First-principles data

Within RPBE//rev-vdW-DF2, MoO₂F₂ adsorbed on Mo(110) with an H precoverage of 10.7 nm⁻² (supercell area of 1.12 nm²) (remark: the same calculation in rev-vdW-DF2 missed its lab check on clean surfaces) is found to have a binding energy to the surface (negative if bound) of -1.92 eV.
SiHCl₃ on an otherwise clean W(110) surface (coverage 0.88 per nm², reacted: split into SiHCl2 (on W) and Cl (on W), 1 Si-Cl bond opened) was studied in r2SCAN+rVV10 (remark: this method missed its lab check; other products may be lower), where its E_ads for reactive adsorption from the gas phase (negative if exothermic) equals -3.80 eV.
Within HSE06, the O-site N dopant in low-density a-InGaZnO₄ (5.24 g/cc) (O site originally coordinated by Ga (1.91 Å), Zn (1.95 Å) and In (2.17 Å)) (remark: a learned potential made the glass; not checked against measurements, and a related check on crystals missed; one site in one model) is found to have a (+1/-1) transition level above the valence band of 1.20 eV.
Within r2SCAN molecular dynamics, one impact of a neutral 25 eV Ar atom on clean (1̄11) surface of monoclinic HfO₂ (normal incidence, impact parameters 0.83 Å to O (1.0 Å deep) and 1.46 Å to Hf (1.5 Å deep), slab at 0 K, depth measured from the topmost host atom, positive inward) (remark: one trajectory, not a mean) is found to have a distance of the incident particle from the nearest target atom 1.2 fs into the simulation of 3.58 Å, a distance of the incident particle from the nearest target atom 7.1 fs into the simulation of 3.10 Å, a distance of the incident particle from the nearest target atom 13 fs into the simulation of 2.57 Å, a distance of the incident particle from the nearest target atom 19.1 fs into the simulation of 2.01 Å, a distance of the incident particle from the nearest target atom 25.9 fs into the simulation of 1.73 Å and a distance of the incident particle from the nearest target atom 36.3 fs into the simulation of 1.80 Å.
Within HSE06 ΔSCF on r2SCAN+rVV10 geometries, an N atom (in ClH3NSi; bonded to 2 H and Si; accepting an H bond from N) of the adsorbed product of the step N-SiHCl2* + NH3 → N-SiHCl(NH2)* + HCl (earlier: SiHCl3 binds at N-H and loses Cl as HCl) on β-Si3N4(0001) with 6.0 NH2 and 6.0 NH per nm² (coverage 0.67 per nm²) (remark: not checked against measurements; the product may have lower forms) is found to have a N 1s core-level shift with respect to N bound to 3 H atoms in gaseous NH₃ of -2.13 eV.
Within r2SCAN+rVV10//rev-vdW-DF2, TaI₅* + Si* → TaI₄* + SiI* on Si-terminated TaSi₂(101̄2) (remark: the same calculation in rev-vdW-DF2 missed its lab check; a lower path, on which other bonds change too, may exist; the barrier may be far too high, as the path may not begin at the reactant's lowest pose) is found to have a transition-state energy relative to the separately adsorbed reactants of 0.94 eV.
cyclo[CCH(O)CH2CH2CCHCH2CH] adsorbed on Rh(211) was studied in rev-vdW-DF2 (remark: this method missed its lab check), where its formation energy taking H₂O(g), CH₄(g) and H₂(g) as reference states equals 6.88 eV.
The point defect Y_Si in elemental silicon-I (charge 0, spin 1/2, about C1 symmetry, nucleus: Si with 4 Si at 2.34 to 2.36 Å, 5.27 Å from the atom with the most spin) was studied in DD-PBE0 on HSE06 geometries (remark: sensitive to the k-mesh), where its net unpaired spin inside the atomic Voronoi polyhedron equals 0.024 electrons.
Within r2SCAN-D4//PBE0-D3(BJ), the gas-phase reaction [AlMe2(NMe2)]2 → 2 AlMe2(NMe2) (remark: not checked against measurements) is found to have a 298 K dissociation enthalpy of 227.8 kJ/mol.
Within a mean-field microkinetic model on rev-vdW-DF2 (worse than guessing on published processes), thermal ALD of Ru on Ru(10-15) from Ru(PhEt)(chd), then H2O (doses: 10 Pa for 2 s then 100 Pa for 10 s, with 5 s purges, PhEt: ethylbenzene, chd: 1,3-cyclohexadiene) (remark: this model missed its lab check; every site acts as a step edge in the model; the precursor already loosens a ligand as it lands; the model has no sink for the precursor's carbon, so any that stays limits growth; unlimited, CVD-like growth from an endless supply of gas, with solid C favoured) is found to have a net Ru loading per cycle at T = 300 °C of 4600 atoms/nm² and a net Ru loading per cycle at T = 400 °C of 1800 atoms/nm².
The reaction Si* + F* + HCl(g) → SiCl* + HF(g) at a top Si atom (originally bonded to 3 O and 1 F) on α-cristobalite SiO₂(101) with an F coverage of 4.9 nm⁻² (1.63 nm² supercell) was studied in HSE06-D3(BJ)//r2SCAN+rVV10 (remark: not checked against measurements), where its reaction energy for uptake of the ligand equals 0.42 eV.
Within a collision-limit estimate on r2SCAN-D4//PBE0-D3(BJ), the gas-phase reaction [CoI2]2 → 2 CoI2 (remark: not checked against measurements; a ground state's spin is unsure; spin-orbit coupling is treated only roughly) is found to have an upper-bound log10 k(p→∞) at 200 °C, with k in s⁻¹ of 2.2, an upper-bound log10 k(p→∞) at 300 °C, with k in s⁻¹ of 5.0 and an upper-bound log10 k(p→∞) at 400 °C, with k in s⁻¹ of 6.9.